C2Ge2Pb3Sn (Pmm2, #25), ε_biax = +1.6% in the (001) plane
functional: r2SCAN
atomic volume: 25 Å³ per atom